## clean Si(001)-2×1, reaction H2S(g) → SH* + H* (dissociative adsorption) at the two atoms of one dimer (bare Si and bare Si), 2.36 nm² cell
RPBE//r²SCAN+rVV10 results
remark: not checked against measurements
adsorption energy before reaction (negative if bound): -0.50 eV
reaction energy ΔE, separated reactants → product: -2.02 eV

## α-cristobalite SiO2(101) with 4.9 single silanols per nm², reaction O-MoCl4* + SiH4 → O-MoHCl3* + SiH3Cl (ligand swap with a co-reactant; following O-H* + MoCl5 → O-MoCl4* + HCl; the grafted Mo is bonded to one O of the surface), 1.63 nm² cell
HSE06-D3(BJ)//r²SCAN+rVV10 results
remark: not checked against measurements
adsorption energy before reaction (negative if bound): -0.19 eV
reaction energy with both reactants and products at infinite separation: 0.00 eV
E(adsorbed products) − E(separated reactants), before desorption: -0.48 eV
E_des of the gaseous product: 0.48 eV